Simulation summary

Crystal, Case, Theory, Remark, Stable charge with the Fermi level at the VBM of Si [e], Stable charge with the Fermi level at the CBM of Si [e]
O vacancy near an interface of the ZrO2/SiO2/Si(001) stack, "1.8 Å deep in a-ZrO2, measured from interface 3, the 2nd SiO2/ZrO2 interface, 3-fold Zr-coordinated site", DFT (r2SCAN), one site in one model; shallow levels aren't counted; a lower structure may be missing, 2, 1
"oxygen vacancy with Cl added, close to the interface between SiO2 and Si(001) (model 2)", "located in Si, interface 1 at a distance of 0.8 Å", hybrid DFT (HSE06), one site in one model; shallow levels aren't counted; the passivant doesn't stay bonded at the defect, 1, -1